Computed values

surface-fluorinated bixbyite In2O3(111) (F coverage: 3.4 atoms/nm²), reaction In(OH)3* → In vacancy + In(OH)3(g) at a top In atom (originally bonded to 3 O and 3 F), cell area 1.78 nm² by r²SCAN+rVV10 (remark: not checked against measurements) → desorption energy (E_des) of the etch product 6.93 eV
α-AlF3(01-12), six-coordinated site, reaction Al(CF3COO)* + 2 F* → Al vacancy + AlF2(CF3COO)(g) at a top Al atom (originally bonded to 6 F), cell area 1.92 nm² by ωB97M-V//r²SCAN+rVV10 (remark: not checked against measurements) → desorption energy (E_des) of the etch product 6.39 eV
AgCl(100), reaction Ag(HCOO)* → Ag vacancy + Ag(HCOO)(g) at a top Ag atom (originally bonded to 4 Cl), cell area 1.81 nm² by RPBE//r²SCAN+rVV10 (remark: not checked against measurements; the whole slab distorted, so it may not be the real surface) → desorption energy (E_des) of the etch product 0.53 eV
HfF4(-111), reaction HfH2* + 2 F* → Hf vacancy + HfH2F2(g) at a top Hf atom (originally bonded to 6 F), cell area 1.78 nm² by ωB97M-V//r²SCAN+rVV10 (remark: not checked against measurements) → desorption energy (E_des) of the etch product 3.00 eV
NiCl2(10-14) carrying one additional NiCl2 formula unit, reaction NiBr* + Cl* → NiClBr(g) at the added Ni atom (originally bonded to 4 Cl), cell area 1.44 nm² by r²SCAN+rVV10 (remark: not checked against measurements) → desorption energy (E_des) of the etch product 1.51 eV
CoF2(110), reaction Co* + 2 F* → Co vacancy + CoF2(g) at a top Co atom (originally bonded to 5 F), cell area 1.25 nm² by RPBE//r²SCAN+rVV10 (remark: not checked against measurements; its electronic state is in doubt) → desorption energy (E_des) of the etch product 1.94 eV
fluorinated α-Al2O3(0001), θ(F) = 10.2 nm⁻², reaction Al(CH3)* + 2 F* → Al vacancy + AlF2(CH3)(g) at a top Al atom (originally bonded to 3 F and 3 O), reconstructed surface, 1.37 nm² cell by ωB97M-V//r²SCAN+rVV10 (remark: not checked against measurements; a state may be metastable; the surface has many rebuilt forms, and lower ones may exist) → desorption energy (E_des) of the etch product 4.40 eV
InF3(01-12), reaction In(SCH3)* + 2 F* → In vacancy + InF2(SCH3)(g) at a top In atom (originally bonded to 6 F), cell area 1.17 nm² by ωB97M-V//r²SCAN+rVV10 (remark: not checked against measurements) → desorption energy (E_des) of the etch product 4.67 eV
BaF2(111), reaction Ba(Me2amd)* + F* → Ba vacancy + BaF(Me2amd)(g) (Me2amd = N,N'-dimethylacetamidinate) at a top Ba atom (originally bonded to 7 F), cell area 1.48 nm² by rev-vdW-DF2//r²SCAN+rVV10 (remark: not checked against measurements) → desorption energy (E_des) of the etch product 4.78 eV
NiF2(110), reaction Ni(PMe3)* + 2 F* → Ni vacancy + NiF2(PMe3)(g) at a top Ni atom (originally bonded to 5 F), cell area 1.20 nm² by HSE06-D3(BJ)//r²SCAN+rVV10 (remark: not checked against measurements; a structure isn't fully relaxed; another spin state is close in energy) → desorption energy (E_des) of the etch product 5.97 eV
β-ZrF4(100) with one additional formula unit of ZrF4, reaction Zr(tfac)4* → Zr(tfac)4(g) (tfac = trifluoroacetylacetonate) at the added Zr atom (originally bonded to 6 F), cell area 1.54 nm² by ωB97M-V//r²SCAN+rVV10 (remark: not checked against measurements; a state may be metastable; crowded by its periodic images) → desorption energy (E_des) of the etch product 2.22 eV
fluorinated monoclinic HfO2(-111), with 18.3 F per nm², reaction Hf(SCH3)4* → Hf vacancy + Hf(SCH3)4(g) at a top Hf atom (originally bonded to 6 F; already out on the surface, 6.3 Å from its lattice site), in a rebuilt form of the surface, 1.31 nm² cell by ωB97M-V//r²SCAN+rVV10 (remark: not checked against measurements; includes a rearrangement of the surface; the surface has many rebuilt forms, and lower ones may exist; the surface is metastable, as it has a lower form) → desorption energy (E_des) of the etch product 3.85 eV
ScF3(100), fivefold site, reaction Sc(tfac)3* → Sc vacancy + Sc(tfac)3(g) (tfac = trifluoroacetylacetonate) at a top Sc atom (originally bonded to 5 F), cell area 1.62 nm² by rev-vdW-DF2//r²SCAN+rVV10 (remark: not checked against measurements; a state may be metastable; crowded by its periodic images; includes a rearrangement of the surface; the vacancy's form may be peculiar to r2SCAN+rVV10) → desorption energy (E_des) of the etch product 2.45 eV
MnCl2(10-14), reaction Mn(NH2)2* → Mn vacancy + Mn(NH2)2(g) at a top Mn atom (originally bonded to 5 Cl), cell area 1.58 nm² by r²SCAN+rVV10 (remark: not checked against measurements) → desorption energy (E_des) of the etch product 3.51 eV
LaCl3(10-10), reaction La(dmpe)* + 3 Cl* → La vacancy + LaCl3(dmpe)(g) (dmpe = 1,2-bis(dimethylphosphino)ethane) at a top La atom (originally bonded to 8 Cl), 1.96 nm² cell by HSE06-D3(BJ)//r²SCAN+rVV10 (remark: not checked against measurements) → desorption energy (E_des) of the etch product 5.41 eV
SrF2(111), reaction Sr(HCOO)2* → Sr vacancy + Sr(HCOO)2(g) at a top Sr atom (originally bonded to 7 F), 1.29 nm² cell by RPBE//r²SCAN+rVV10 (remark: not checked against measurements) → desorption energy (E_des) of the etch product 3.63 eV